DFT results

| compound | functional | longitudinal zero-field splitting [MHz] | transverse ZFS E [MHz] | ¹³C Fermi contact term at C1 [MHz] |
|---|---|---|---|---|
| NV defect (q = −1) in 3C-SiC with one Sn atom in a back position | PBE (216 sites) | 961.6 | 52.4 | 75.3 |